DFT results

compound  space group  theory  remark  result
Al8Pd3Y3  Immm, orthorhombic  r²SCAN  -  number of 4d electrons per yttrium atom in filled states 2.1; mean energy of the filled yttrium 4d states measured from the Fermi level -2.26 eV; number of 4d electrons per palladium atom in filled states 9.3; mean energy of the filled palladium 4d states measured from the Fermi level -3.81 eV; number of 3p electrons per aluminum atom in filled states 2.2; mean energy of the filled aluminum 3p states measured from the Fermi level -3.03 eV
YVO3  P63cm  r2SCAN+U  -  n-type DOS effective mass 4.0 m_e; conduction band effective density of states Nc at 300 K 2e+20 cm^-3; gap to the next-higher conduction band in the same spin channel 0.03 eV; mh 11 m_e; hole density-of-states effective mass 11 m_e; hole effective density of states (Nv) at 300 K 9.2e+20 cm^-3
AlRh2Y  Fm-3m, cubic  r²SCAN  metallic, and in good metals electrons carry most of the heat  bulk/shear modulus ratio 2.70; compressional wave velocity 5.29 km/s; transverse sound velocity 2.63 km/s; Debye-averaged speed of sound 2.96 km/s; Debye temperature θD 346 K; minimum lattice thermal conductivity 0.91 W/(m·K)
Nb2LiOTe4Cl10  P1, triclinic  r2SCAN+rVV10  -  average Bader charge of Li 0.91 e; average Bader charge of Nb 2.53 e; average Bader charge of O -1.05 e; average Bader charge of Te 0.25 e; average Bader charge of Cl -0.59 e
CaMnCoGe2  I-4m2  r²SCAN  -  plasma energy 2.88 eV; root-mean-square Fermi velocity 4.14 ×10⁵ m/s; ρ0 × λ 25.4 ×10⁻¹⁶ Ω m²; minimum plasma frequency 2.86 eV; maximum plasma frequency 2.93 eV; resistivity scaling figure of merit ρλ for the best axis 25.4 ×10⁻¹⁶ Ω m²
Au6BaGe2  P4/mmm, tetragonal  r²SCAN  -  abs(CQ) for Ge 34.7 MHz; highest nuclear quadrupole resonance frequency of germanium 5.79 MHz
Ce2NiB10  Pbam  r²SCAN  -  CIELAB lightness L* 71; a* coordinate in CIELAB color space 2; CIELAB yellow-blue coordinate b* 2; CIE 1976 a,b chroma 3
PtCu2  I41/amd  r²SCAN  -  unscreened plasma energy of the conduction electrons 5.01 eV; lowest bare plasma energy over all polarisations 4.13 eV; localised surface plasmon Q factor (−ε1/ε2) for 633 nm light 0.61; solar absorptance of an opaque sample 31 %; daylight transmittance of a 10 nm film 23 %; width of the hyperbolic frequency range 0.00 eV